SrGe$_{2}$Te$_{3}$ (#164); HSE; average volume per atom 30 Å^3/atom
K$_{2}$YBiS$_{4}$ (#10), under uniaxial strain of +1.5% in the [100] direction; evGW0@PBEsol; calculated band gap 3.2 eV
RbAgAu$_{2}$Se$_{2}$ (#12), in the unit cell of CsAgAu$_{2}$Se$_{2}$; HSE; calculated lowest direct bandgap 2.727 eV
Sr$_{2}$CrNbO$_{6}$ (#12); HSE (remark: not the ground state); lattice constant a 9.628 Å; b 5.558 Å; lattice parameter c 5.574 Å; volumetric mass density 5.681 g/cm3; mean nearest-neighbour distance 2.095 Å; β (conventional cell) 125.4 deg